First-principles data

Crystal  Space group  System  Theory  Remark  Result
Ce_Ga-doped α-Ga2O3 (R-3c) at 3.12% Ga-site occupancy (1.3×10^21 cm^-3)  -  neutral dopants in a periodic supercell, undoped r2SCAN lattice parameters, without SOC  LAK on r2SCAN geometries  not checked against measurements; dopant states pin the Fermi level, so the carrier count is an estimate  rigid-band EF − E_CBM of the pure host at equal electron concentration 0.268 eV; density of states at the Fermi energy for a rigid-band model of the pristine host with equal electron density 5.4e+20 per eV per cm³
hexagonal VN  P-6m2  Fe diffusion via vacancies, N-site species + V_N pair, chemical-potential range cut off by elemental precipitation or spontaneous vacancies, stability against other compounds not imposed  RPBE on r2SCAN geometries  the same calculation in r2SCAN missed its lab check; an upper bound; diffusion in real samples may be far faster  activation energy of diffusion with equilibrium vacancies, V-rich 2.80 eV; activation energy of diffusion with equilibrium vacancies, N-rich 4.74 eV
GaAs  -  Pt_Ga defect, charge +1, spin 1, about Cs symmetry, nucleus: As with 4 Ga at 2.45 to 2.46 Å, 6.16 Å from the atom with the most spin, mean of 2 alike  HSE06 hybrid DFT  the ground state is unsure; sensitive to the k-mesh; rough, as it's sensitive to the k-mesh  ⁷⁵As nuclear quadrupole coupling constant 10.5 MHz; η_EFG 0.62
orthorhombic YF3  Pnma  H on F's site, on the 8d site with 3 Y + 8 F neighbours at a mean 2.55 Å  HSE06 hybrid DFT  a charge may not be stable; the carriers may be the host's own; the host's gap may be too narrow  ε(3-/4-) − Ev 9.97 eV; Ec − ε(3-/4-) 0.26 eV
amorphous In-Ga-Zn oxide (In:Ga:Zn = 1:3:6)  -  Zn atom (bonded to 4 O at 1.94 to 1.95 Å), defect-free, quenched sample 6  HSE06 on r2SCAN geometries  such values missed their lab check; a learned potential made the glass  C_Q (e²qQ/h) of ⁶⁷Zn 14.8 MHz
Si  -  S_Si-Sb_Si pair, charge 0, spin 1/2, about C3v symmetry, nucleus: Sb with 3 Si at 2.54 Å, part of the defect, 3.87 Å from the atom with the most spin  HSE06 hybrid DFT  the cell is far too small for this state; rough, as it's sensitive to the k-mesh; the isotropic part lacks core polarization  ¹²¹Sb HFC tensor principal value closest to zero 287 MHz; principal component of the ¹²¹Sb hyperfine A tensor with the middle absolute value 287 MHz; ¹²¹Sb HFC tensor principal component (largest in magnitude) 291 MHz
unsupported 8-cation-layer (101) slab cleaved from ferroelectric o-Hf0.5Zr0.5O2 (Pca21)  -  [001] polar axis, layer-by-layer Hf/Zr ordering, biaxial strain ε = -3%, adsorbate-free  r2SCAN+rVV10  this method missed its lab check; it may have no barrier to the lower form; only metastable  relative change in interlayer spacing from the bulk value for cation layers 1 and 2 (layer 1 at the positive face of the polarisation) 0.1 %; relative change in interlayer spacing from the bulk value for cation layers 2 and 3 (layer 1 at the positive face of the polarisation) -3.4 %; relative change in interlayer spacing from the bulk value for cation layers 3 and 4 (layer 1 at the positive face of the polarisation) -2.6 %; relative change in interlayer spacing from the bulk value for cation layers 4 and 5 (layer 1 at the positive face of the polarisation) 3.6 %; relative change in interlayer spacing from the bulk value for cation layers 5 and 6 (layer 1 at the positive face of the polarisation) 5.5 %; relative change in interlayer spacing from the bulk value for cation layers 6 and 7 (layer 1 at the positive face of the polarisation) 5.2 %
amorphous HfO2 on amorphous InGaZnO4  -  interstitial H (charge +1; 1.0 Å into the amorphous InGaZnO4 from the interface; nearest its centre are H at 0.0 Å, O at 1.0 Å and O at 2.0 Å) in a stack  PBEsol on HSE06 geometries  atoms' shifts narrowly missed their lab check; one small model of the interface  initial-state O 1s BE with the defect minus that without it, for one atom 2.7 Å from the defect center 0.07 eV; initial-state Zn 2p BE with the defect minus that without it, for one atom 2.7 Å from the defect center 0.20 eV; initial-state Hf 4f BE with the defect minus that without it, for one atom 2.8 Å from the defect center 0.31 eV; initial-state Hf 4f BE with the defect minus that without it, for one atom 2.9 Å from the defect center 0.31 eV; initial-state O 1s BE with the defect minus that without it, for one atom 2.9 Å from the defect center 0.17 eV; defect-induced initial-state O 1s binding-energy shift averaged over 2 atoms 3.0 Å from the defect center 0.13 eV
Si3N4(0001) (β phase, clean surface)  -  band of the N-C stretch of CH2 bonded to C and N (mixed with the C-C stretch of CH3 bonded to C; the 3rd highest in wavenumber of 4 such; 2 modes per cell) at the reacting site after the step Hf(NEtMe)4 → Hf(NEtMe)3* + NEtMe*, 1.5 nm² surface cell  DFT (PBEsol)  not checked against measurements; the product may have lower forms  infrared band strength per cell for out-of-plane polarisation 41 km/mol
one Re atom on free-standing monolayer 1T-PtS2 with one S vacancy in the upper face  -  -  RPBE on r2SCAN+rVV10 geometries  not checked against measurements; the saddle is unconfirmed; a trap on the path costs more to leave; from below, a trap on the path costs more to leave  out-of-plane diffusion barrier across the sheet from the top side, from the landing site 3.16 eV; Ea for penetration of the sheet from below, from the landing site 0.68 eV
amorphous SiO2 with 4.1 OH per nm²  -  band of the torsion of OH bonded to Si (one mode per cell) at the reacting site after the step O-H* + HfCl4 → O-HfCl3* + HCl, 1.5 nm² cell  r2SCAN+rVV10  not checked against measurements; one small patch, and a learned potential made the glass; the product may have lower forms; less sure, as it couples to atoms that were held  infrared band strength per cell for out-of-plane polarisation 0.0 km/mol
MgO  Fm-3m  Li on Mg's site next to interstitial H, charge -1, spin 1/2, about C3v symmetry, nucleus: O with 6 Mg at 2.07 to 2.14 Å and 1 H at 2.28 Å, 2.28 Å from the atom with the most spin  HSE06 hybrid DFT  this charge is never the stable one  a_iso(¹⁷O) -27.9 MHz; A_dip(¹⁷O) (A∥ = A_iso + 2A_dip) -6.10 MHz; ¹⁷O quadrupolar coupling constant CQ 0.09 MHz; spin density integrated over the atom's Voronoi cell 0.034 electrons; PAW-sphere s spin population of the atom 0.003 electrons; PAW-sphere p spin population of the atom 0.027 electrons